formula, space group, case, theory, remark, result
ZrCuAl, P31m, "neutral Cu-on-Al antisite, 27-atom cell", r²SCAN, -, average outward displacement of the defect's nearest neighbors -0.021 angstrom; largest displacement of a host atom 0.081 angstrom
MgIn2Ga2, "P4/mbm, no. 127", "(100)-oriented surface, 7.2 Å slab", HSE06, doubtful, N(E) within ~0.2 eV of E_F 0.292 states/eV per atom
ordered Mg0.8Zn0.2Cu, "P4/mmm, no. 123", "(110)-oriented surface, 6.5 Å slab", HSE06, doubtful: it includes the strain energy of another functional's geometry, surface energy per unit area 1.03 J/m²
Rb2CaBr4, "C2/m, no. 12", "(110)-oriented surface, 8.2 Å slab", PBEsol, -, VBM depth below vacuum 6.29 eV
La3Si2CO9F3, Amm2, -, PBEsol, -, volume per atom 13.0 Å³/atom
Nb2Ni3Si Laves phase, -, "(10-10)-oriented surface, 8.3 Å slab", vdW-DF3-opt2, -, work function φ 4.41 eV
RbLuPo2, "R-3m, no. 166", -, r²SCAN, -, volume per atom 39.0 Å³/atom
GaAl2PSb2, "Cm, no. 8", "substitutional Ge impurity at the P site (GeP), 1 out of 6", PBEsol, -, calculated width of the largest electronic gap close to E_F 0.677 eV; calculated energy gap between occupied and unoccupied states 0.000 eV
SiTe (silicon monotelluride), "Cmc21, no. 36", "ultrathin sheet, 2 layers thick", SCAN+rVV10, -, calculated minimum vertical band gap 0.761 eV
CuZnRhO4, "Imma, no. 74", "neutral missing Zn atom (VZn), 28 atoms per supercell, pure elements as reference", PBEsol, -, ΔE_f 3.26 eV
ordered Hf0.5Zr0.5Zn2, "F-43m, no. 216", "substitutional Ti impurity at the Hf site (TiHf), 1 out of 4", HSE06, -, energy of substitution -1.48 eV
Ag8Sn, I4/mmm, "(001) surface, 4.1 Å film", PBEsol, -, surface energy per unit area 1.05 J/m²
Ta2Au, P-1, -, r²SCAN, -, cell parameter a 3.431 angstrom; lattice parameter b 5.532 angstrom; cell length c 6.161 angstrom; calculated density 17.42 g/cm^3; average nearest-neighbor distance ⟨d_NN⟩ 2.790 angstrom; mean interatomic distance between gold and its 14 nearest neighbouring atoms 3.053 angstrom
Hf3NbAl2, P-3m1, -, PET-MAD-S 1.6 (machine-learned potential), -, incompressibility 119 GPa
Hg4S3Se, P3m1, "neutral S-on-Se antisite (site 2 of 2), 48-atom cell", HSE06, -, calculated energy gap between occupied and unoccupied states 0.110 eV
NaAcTe2, R-3m, -, PBEsol, -, volume per atom 35.6 Å³/atom